crystal & symmetry & system & method & elastic Debye temperature [K] & lab value \\
\hline
Cu3PSe4 & Pmn21 & - & r²SCAN & 292.0 & - \\
CuAgRb2Te2 & P-6m2, #187 & on the lattice of K2AgCuTe2 & GGA-PBEsol & 207.6 & - \\
HfTi$_2$C$_4$ & Immm, no. 71 & - & r²SCAN & 582.6 & - \\
LuPo (lutetium polonide) & R-3m, no. 166 & - & GGA-PBEsol & 161.9 & - \\
LuGeSi & Cmcm, no. 63 & - & HSE & 335.0 & - \\
TaFe$_3$ & Pm-3m, no. 221 & - & LDA & 427.3 & - \\
FeH3 & Pm-3m & - & WC & 1015 & - \\
NbTe (niobium monotelluride) & P6$_3$/mmc, no. 194 & - & r²SCAN & 343.2 & - \\
Ga$_4$AlBAs$_6$ & P3m1, no. 156 & - & r²SCAN & 375.5 & - \\
CdPt$_2$Al & P4/mmm, no. 123 & lattice fixed to that of MgPt$_2$Al & GGA-PBEsol & 276.5 & - \\
Ti5In3 & Cmmm & - & HSE & 355.3 & - \\
Ni$_2$TaAl & P4/mmm, no. 123 & - & GGA-PBEsol & 402.4 & Ni2TaAl (Heusler, Fm-3m): Debye temperature 299 K \\